First-principles data

At the harmonic transition-state theory on optB88-vdW//rev-vdW-DF2 level, bond cleavage in AlH(CH3)2* yielding Al(CH3)2* and H* on the Al/Ni-terminated (110) facet of NiAl decorated with Ni adatoms at 22.4 nm⁻² (slab area 0.94 × 10⁻¹⁴ cm² per cell) (remark: the same calculation in rev-vdW-DF2 missed its lab check on clean surfaces' barriers; the surface itself rearranges; the program warned about an electronic state; the layer rearranges into a higher form than its reference, and a lower one may exist; an adsorbed state may be short-lived; it may split as it lands) shows a log10 of the forward rate constant in s⁻¹ at 200 °C of 10.5, a log10 of the forward rate constant in s⁻¹ at 300 °C of 10.9 and a log10 of the forward rate constant in s⁻¹ at 400 °C of 11.3.
According to optB88-vdW//rev-vdW-DF2, the reaction Al(C2H5)3* → Al(C2H5)2* + C2H5* on Al-terminated Al3Ti(110) precovered with 2.9 N(CH3)2 per nm² (slab area 1.4 × 10⁻¹⁴ cm² per cell) (remark: the same calculation in rev-vdW-DF2 missed its lab check on clean surfaces' barriers; it may split as it lands) has a forward activation barrier from the adsorbed reactant of 0.48 eV.
At the transition-state theory with Eckart tunneling on ωB97M-V//ωB97X-D3(BJ) level, In(CH3)3 + CH3CH2OH → In(CH3CH2O)(CH3)2 + CH4 (gas-phase protonolysis) (remark: this method missed its lab check on rates) shows a decadic logarithm of the fraction of reactive collisions in the infinite-pressure limit at 100 °C of -9.9, a decadic logarithm of the fraction of reactive collisions in the infinite-pressure limit at 200 °C of -9.1, a decadic logarithm of the fraction of reactive collisions in the infinite-pressure limit at 300 °C of -8.5 and a decadic logarithm of the fraction of reactive collisions in the infinite-pressure limit at 400 °C of -8.1.
At the PBE0-D3(BJ)/SMD//B3LYP-D4 level, the cleavage of the Ge–O bond by aqueous HF2⁻ in the Ge(OH)3-OGe(OH)3 cluster model of GeO2 (no further explicit waters, etchant at 1 mol/L, associative path) (remark: this method missed its lab check; the vibrations don't confirm a saddle; with so few waters the barrier may be far off) shows an overall free-energy barrier ΔG‡ (25 °C, largest climb from the reactants or any earlier minimum) of 35.3 kJ/mol and a log10 of the per-bond transition state theory rate in s⁻¹ at 25 °C in 1 M etchant of 6.6.
According to r²SCAN, the Mn_Si substitutional defect at the (114) symmetric [1-10]-tilt grain boundary in C11b MoSi2 (one segregated atom for every 0.81 nm² of boundary) (remark: not checked against measurements) has a minimum segregation energy over all sites, relative to a substitutional site in bulk MoSi2 (negative if bound) of -1.58 eV.
At the r²SCAN ΔSCF on r²SCAN+rVV10 geometries level, a surface Ga atom (bonded to 3 N, and to F of the adsorbate; 0.1 Å below the adsorbate-free surface's top heavy atom) beside intact adsorbed MoF6 on clean GaN(10-10) surface (adsorption density 1.01 nm⁻²) (remark: its lab check passed, but had no case like this) shows a Ga 2p3/2 core-level shift with respect to the substrate line of 0.46 eV, an initial-state contribution to the substrate-referenced gallium 2p3/2 binding-energy shift of 0.17 eV and a final-state relaxation term in BE(Ga 2p3/2) − BE(substrate Ga 2p3/2) of 0.29 eV.
According to transition-state theory on HSE06-D3(BJ)//r²SCAN+rVV10, the reaction SiH3CH3(g) → SiH3* + CH3* (dissociative adsorption) at the two atoms of the upper terrace's last dimer (bare Si and bare Si) on otherwise H-covered Si(001)-2×1 with rebonded SB steps (4.73 nm² cell) (remark: r2SCAN+rVV10 missed its lab check on barriers; a bare dimer is flat rather than buckled in some state) has a log10 r (r in s⁻¹ per free site), from the gas phase at 1 Torr and 400 °C of -4.7, a log10 r (r in s⁻¹ per free site), from the gas phase at 1 Torr and 600 °C of -3.2, a log10 r (r in s⁻¹ per free site), from the gas phase at 1 Torr and 800 °C of -2.2, a log10 r (r in s⁻¹ per free site), from the gas phase at 1 Torr and 1000 °C of -1.5, a log k (base 10, s⁻¹) referenced to the adsorbed state, T = 400 °C of 3.2 and a log k (base 10, s⁻¹) referenced to the adsorbed state, T = 600 °C of 5.2.
According to HISS, interstitial B atom in the vicinity of the a-HfO2/a-InGaZn4O7 interface (1.3 Å into the amorphous InGaZn4O7 from interface 2, bonded to 4 O at charge +3) (remark: one site in one model; shallow levels aren't counted; includes a wider rearrangement of the stack) has an only stable charge state within the gap of amorphous InGaZn4O7 of 3 e.